DFT results

Compound; Case; Method; Remark; Result
amorphous SiO2 with a methylated surface, used as a model of SiOCH, having 2.8 Si-CH3 and 1.4 OH per square nanometer; "dicarbonyl(cyclopentadienyl)cobalt adsorbed on a full inhibitor layer of acetic acid (bound by AcOH + OH* → C2H3O2* + H2O; 0.7 per nm²), lateral cell area: 1.45 nm²"; transition-state theory on optB88-vdW//r²SCAN+rVV10; "not checked against measurements; one patch of a glass that a learned potential made; the slab may have a lower form; with estimated vibrations"; "k_B T² d ln k_des/dT for molecular desorption at 250 °C 0.82 eV; 150 °C rate constant for desorption as the intact molecule, as log10(k/s⁻¹) 7.4; 250 °C rate constant for desorption as the intact molecule, as log10(k/s⁻¹) 9.3; 350 °C rate constant for desorption as the intact molecule, as log10(k/s⁻¹) 10.6"
disordered RuO2 layer on Ru(0001), with 3.8 OH per nm² (a model of ruthenium's native oxide); dimethylbis(methylcyclopentadienyl)hafnium adsorbed, 1.57 nm² cell; r²SCAN+rVV10; one patch of a glass that a learned potential made; "d(C_ads–Ru_surf), shortest 2.16 Å; maximum Hf-C bond elongation upon adsorption 14 %; net Bader charge of the adsorbed molecule 0.57 e"
clean (100)-oriented TiN surface; "reaction RuCpEt(CO)2 → Ru(C5H5)Et(CO)* + CO* (RuCpEt(CO)2 = dicarbonyl(cyclopentadienyl)(ethyl)ruthenium) at a full inhibitor layer of acetylacetone (enol) (bound by Hacac → C5H7O2* + ½ H2; 3.4 per nm²), lateral cell area: 1.78 nm²"; rev-vdW-DF2//r²SCAN+rVV10; "not checked against measurements; from a constrained structure, not a true saddle; its electronic state is in doubt"; activation barrier from the adsorbed state 4.33 eV
clean (111) surface of copper; "reaction [C4H9S]* + Ru(EtCp)(dmpd) → dmpd* + [C4H9S]Ru(EtCp) (Ru(EtCp)(dmpd) = (2,4-dimethylpentadienyl)(ethylcyclopentadienyl)ruthenium) at a full inhibitor layer of butanethiol (bound by BuSH → C4H9S* + ½ H2; 6.1 per nm²), less one molecule per cell,, cell footprint 1.48 nm², gas pressure set to 10 Pa"; transition-state theory on r²SCAN+rVV10; "not checked against measurements; an inhibitor lifts off the surface, over an unknown barrier; from a constrained structure, not a true saddle; its electronic state is in doubt; with estimated vibrations"; "log10 of the prefactor of the reaction from the adsorbed state in s⁻¹ at 250 °C 14.1; base-10 logarithm of the unimolecular rate constant from the adsorbed state in s⁻¹ at 250 °C -33.9"